DFT results

ZnGaInO<sub>4</sub> (space group P2/m, no. 10), Tc dopant on a Ga site, Ga and Zn ordered in rows, charge +2, spin 1, about Cs symmetry, nucleus: In with 6 O at 2.13 to 2.26 Å, 3.67 Å from the atom with the most spin, mean of 2 alike by r2SCAN on HSE06 geometries (remark: the isotropic part lacks core polarization) => Fermi contact hyperfine parameter a of ¹¹⁵In 24.3 MHz, b(¹¹⁵In) (A∥ = a + 2b) 2.00 MHz
bixbyite In2O3 (space group Ia-3), interstitial O next to interstitial O, charge +1, spin 1/2, about C1 symmetry, nucleus: In with 5 O at 2.06 to 2.20 Å, 3.02 Å from the atom with the most spin by r2SCAN on HSE06 geometries (remark: the isotropic part lacks core polarization) => Fermi contact hyperfine parameter a of ¹¹⁵In -43.6 MHz, b(¹¹⁵In) (A∥ = a + 2b) 2.72 MHz